Ti2Nb3W5Si8N22 [P-6m2, hexagonal]
functional: r2SCAN, from the optical spectrum
plasma energy of the free electrons: 2.70 eV

Zn2GaAl3 [P-3m1]
functional: r2SCAN, from the optical spectrum
plasma energy of the free electrons: 10.69 eV

Na2Pt2Ge [C2/c, monoclinic]
functional: r2SCAN, from the optical spectrum
plasma energy of the free electrons: 2.84 eV

Li2PtIn [P63/mmc, hexagonal]
functional: r2SCAN, from the optical spectrum
plasma energy of the free electrons: 6.48 eV

YScTe2 [R-3m]
functional: r2SCAN, from the optical spectrum
plasma energy of the free electrons: 4.98 eV

K2GeH2 [P-1], wavelength: 555, thickness: 200
functional: r2SCAN, from the optical spectrum
plasma energy of the free electrons: 2.09 eV

Mg3TiO3N [P4/mmm, tetragonal]
functional: r2SCAN, from the optical spectrum
plasma energy of the free electrons: 3.32 eV

K3Cu5Se5 [Cmcm, orthorhombic]
functional: r2SCAN+rVV10, from the optical spectrum
plasma energy of the free electrons: 3.02 eV

Ca5In6Al9 [R-3m]
functional: r2SCAN, from the optical spectrum
plasma energy of the free electrons: 5.08 eV

K3Ba2Bi5O15 [R-3m, rhombohedral]
functional: r2SCAN+rVV10, from the optical spectrum
plasma energy of the free electrons: 3.64 eV

Ba4Bi3CdO12 [R-3c, rhombohedral], wavelength: 555, thickness: 200
functional: r2SCAN, from the optical spectrum
plasma energy of the free electrons: 2.44 eV

Mg3Zr4N7 [Cmmm, orthorhombic], wavelength: 1064, thickness: 10
functional: PBEsol, from the optical spectrum
plasma energy of the free electrons: 2.99 eV

Sc5CN4 [I4/m, tetragonal], wavelength: 633, thickness: 10
functional: r2SCAN, from the optical spectrum
plasma energy of the free electrons: 3.36 eV

CaTa6O12 [Imm2, orthorhombic]
functional: r2SCAN, from the optical spectrum
plasma energy of the free electrons: 1.72 eV

KLiZnSbP [P4/nmm, tetragonal]
functional: r2SCAN, from the optical spectrum
plasma energy of the free electrons: 5.06 eV

Li5MgHf18N24 [Cm, monoclinic]
functional: r2SCAN, from the optical spectrum
plasma energy of the free electrons: 3.87 eV

K3IrB [P4/nmm, tetragonal]
functional: r2SCAN, from the optical spectrum
plasma energy of the free electrons: 3.56 eV

Cu2AlO2 [P-3m1, trigonal]
functional: r2SCAN, from the optical spectrum
plasma energy of the free electrons: 2.51 eV

LiIn2Ga4 [Fmmm, orthorhombic]
functional: r2SCAN, from the optical spectrum
plasma energy of the free electrons: 5.01 eV